Calculated properties

Formula	Symmetry	System	Method	Volume [Å³/atom]
rhombohedral RbBiO2	R-3m, #166	-	r2SCAN	18.6
monoclinic HfPtTe4	P2/m, #10	-	rev-vdW-DF2	29.5
CuAu-ordered Ga2AsSb	P-4m2	+1% biaxial strain in the (001) plane	PBEsol	26.0
trigonal Hf2SSe3	P-3m1, #164	+1% isotropic strain within the (0001) plane	PBE+D3(BJ)	23.9